- MgGeAs2 (I-42d): derived from AMSET without the carriers' screening of phonons (r2SCAN's bands fitted to HSE06's, with spin-orbit coupling), and from the phonons' Boltzmann equation (r2SCAN+rVV10) peak dimensionless figure of merit for electron carriers at 300 K with the calculated phonon thermal conductivity κ<sub>ph</sub> 0.0152
- Mg4Te3Se (P-43m), temperature: 300, bands: hse06, carriers: electrons, doping: 19: derived from AMSET without the carriers' screening of phonons (r2SCAN's bands fitted to HSE06's, with spin-orbit coupling), and from the phonons' Boltzmann equation (r2SCAN+rVV10) peak dimensionless figure of merit for electron carriers at 300 K with the calculated phonon thermal conductivity κ<sub>ph</sub> 0.006